r2SCAN shifted to the HSE06 gap predicts that LaNbO₃(TeO₃) in #2 has a refractive index at 589 nm (nearly perpendicular to the ab plane) of 2.11, a refractive index at 589 nm (at 11° from a) of 2.13 and a refractive index at 589 nm (at 12° from b) of 2.18. r2SCAN+rVV10 shifted to the HSE06 gap predicts that RhIBr₂ in #12 has a refractive index at 589 nm (at 7° from c) of 2.78, a refractive index at 589 nm (nearly perpendicular to the bc plane) of 3.07 and a refractive index at 589 nm (along b) of 3.14. r2SCAN+rVV10 shifted to the HSE06 gap predicts that Na2(NH3)2B12H12 in P-3m1 has a refractive index at 589 nm (across c) of 1.73 and a refractive index at 589 nm (along c) of 1.72. r2SCAN+rVV10 shifted to the HSE06 gap predicts that barium hydride iodide (BaHI) in #129 has a refractive index at 589 nm (across c) of 2.12 and a refractive index at 589 nm (along c) of 2.13. r2SCAN+rVV10 shifted to the HSE06 gap predicts that PdSe6Br2 in P-1 has a refractive index at 589 nm (at 7° from a) of 2.78, a refractive index at 589 nm (at 34° from b) of 3.42 and a refractive index at 589 nm (at 54° from c) of 3.76. r2SCAN shifted to the HSE06 gap predicts that Ca2Ga2O5 in Ima2 has a refractive index at 589 nm (along a) of 1.89, a refractive index at 589 nm (along b) of 1.87 and a refractive index at 589 nm (along c) of 1.86. r2SCAN+rVV10 shifted to the HSE06 gap predicts that SrYCuTe2Se in Cmcm has a refractive index at 589 nm (along a) of 3.23, a refractive index at 589 nm (along b) of 3.26 and a refractive index at 589 nm (along c) of 3.12. r2SCAN+rVV10 shifted to the HSE06 gap gives Na₂BaPuCl₈ in #10 a refractive index at 589 nm (along b) of 1.99, a refractive index at 589 nm (perpendicular to the ab plane) of 2.04 and a refractive index at 589 nm (along a) of 2.07. r2SCAN+rVV10 shifted to the HSE06 gap predicts that C2H6BaN8O4 in C2/c has a refractive index at 589 nm (along b) of 1.57, a refractive index at 589 nm (at 27° from c) of 1.78 and a refractive index at 589 nm (at 44° from a) of 1.84. r2SCAN+rVV10 shifted to the HSE06 gap gives Cs₂SnSe₂S in #12 a refractive index at 589 nm (along b) of 2.01, a refractive index at 589 nm (at 59° from c) of 2.17 and a refractive index at 589 nm (at 24° from a) of 2.24. r2SCAN shifted to the HSE06 gap predicts that AgGa(SeO₄)₂ in #12 has a refractive index at 589 nm (along b) of 1.82, a refractive index at 589 nm (at 31° from a) of 1.82 and a refractive index at 589 nm (at 29° from c) of 1.88. r2SCAN+rVV10 shifted to the HSE06 gap predicts that C₄H₇CdN₃O₆S in #2 has a refractive index at 589 nm (at 19° from c) of 1.65, a refractive index at 589 nm (at 48° from a) of 1.74 and a refractive index at 589 nm (at 50° from a) of 1.86. r2SCAN+rVV10 shifted to the HSE06 gap gives CsPbAs in #160 a refractive index at 589 nm (across c) of 3.87 and a refractive index at 589 nm (along c) of 3.02. r2SCAN+U+rVV10 shifted to the HSE06 gap gives KTlMnCl₄ in #11 a refractive index at 589 nm (along b) of 1.78, a refractive index at 589 nm (nearly perpendicular to the bc plane) of 1.81 and a refractive index at 589 nm (at 7° from c) of 1.83. r2SCAN+rVV10 shifted to the HSE06 gap predicts that RbCdBrCl₂ in #123 has a refractive index at 589 nm (across c) of 1.82 and a refractive index at 589 nm (along c) of 1.87. r2SCAN+rVV10 shifted to the HSE06 gap predicts that Cs2Li2TeSe in P4mm has a refractive index at 589 nm (across c) of 2.20 and a refractive index at 589 nm (along c) of 2.18. r2SCAN+rVV10 shifted to the HSE06 gap gives RbTlCdCl₆ in #149 a refractive index at 589 nm (across c) of 1.81 and a refractive index at 589 nm (along c) of 1.79. r2SCAN+rVV10 shifted to the HSE06 gap gives BaLaCuSeS₂ in #63 a refractive index at 589 nm (along a) of 2.64, a refractive index at 589 nm (along b) of 2.52 and a refractive index at 589 nm (along c) of 2.63. r2SCAN+rVV10 shifted to the HSE06 gap predicts that Rb₂ThBr₂Cl₄ in #139 has a refractive index at 589 nm (across c) of 1.75 and a refractive index at 589 nm (along c) of 1.78. As measured, AgI (P63mc) has a refractive index of 2.21 (hexagonal, at 589 nm, in the basal plane, 298 K) and a refractive index of 2.22 (iodyrite, single crystal, at 589 nm, along c). r2SCAN+rVV10 shifted to the HSE06 gap predicts that β-AgI in P63mc has a refractive index at 589 nm (across c) of 2.26 and a refractive index at 589 nm (along c) of 2.27. r2SCAN shifted to the HSE06 gap predicts that Na₂Ca₂IrO₆ in #12 has a refractive index at 589 nm (nearly perpendicular to the ab plane) of 2.18, a refractive index at 589 nm (at 3° from a) of 2.30 and a refractive index at 589 nm (along b) of 2.44. r2SCAN+U shifted to the HSE06 gap gives Ba2SrFe2O6 in I4/mmm a refractive index at 589 nm (across c) of 2.16 and a refractive index at 589 nm (along c) of 2.07. r2SCAN shifted to the HSE06 gap + spin-orbit coupling gives AgBi(CO₃)₂ in #15 a refractive index at 589 nm (along b) of 1.85, a refractive index at 589 nm (at 9° from c) of 1.96 and a refractive index at 589 nm (nearly perpendicular to the bc plane) of 2.04. r2SCAN+rVV10 shifted to the HSE06 gap predicts that Rb₃Y₂InS₆ in #12 has a refractive index at 589 nm (perpendicular to the ab plane) of 2.22, a refractive index at 589 nm (along a) of 2.37 and a refractive index at 589 nm (along b) of 2.37.